Computed values

According to r2SCAN+rVV10, one Cd atom on free-standing monolayer 1H-MoSe2 with O in place of one Se of the upper face (where it lands from above) (remark: this method missed its lab check) has a z (mid-plane of the sheet = 0) of 3.63 Å.
According to r2SCAN+rVV10, one V atom on free-standing monolayer 1H-WS2 with O in place of one S of the upper face (at the transition state for passing through) has a z (mid-plane of the sheet = 0) of -0.60 Å, a Bader charge on the V atom of 1.19 e, a Hirshfeld spin population of V, N↑ − N↓ of 0.39 Bohr magnetons, a total spin magnetic moment of 1 Bohr magnetons, a minimum V–O separation of 1.97 Å and a minimum V–S separation of 2.23 Å.
At the r2SCAN+rVV10 level, single Sc atom on freestanding 1H-WS2 monolayer with two adjacent S vacancies in the top S layer (adatom binding site reached from the lower side) (remark: this method missed its lab check) shows a z (mid-plane of the sheet = 0) of -2.92 Å.
At the r2SCAN+rVV10 level, single Ca atom on freestanding monolayer 1H-WSe2 with an O_Se substitutional defect in the upper face (transition-state structure for through-plane migration across the sheet) shows a z (mid-plane of the sheet = 0) of -1.81 Å, a Bader charge on the Ca atom of 1.38 e, a Hirshfeld spin population of Ca, N↑ − N↓ of 0.12 Bohr magnetons, a total spin magnetic moment of 0.0 Bohr magnetons, a minimum Ca–Se separation of 2.52 Å and a minimum Ca–W separation of 2.89 Å.